DFT results

InGaZnO4 (R3m) with Pb on 11.1% of the Zn sites (1.4×10²¹ cm⁻³), crystal with Ga and Zn in separate layers, periodic array of neutral dopants, at the undoped r2SCAN lattice, no spin-orbit coupling / TASK on r2SCAN geometries (remark: not checked against measurements) / computed mean energy of the Pb s level in the gap above the valence band edge 1.31 eV / computed minimum energy of the Pb s in-gap band above the VBM 1.08 eV / computed top of the Pb s level in the gap above the valence band edge 1.37 eV / f_occ of the Pb s in-gap level 100 % / share on Pb of the Pb s level in the gap 29 %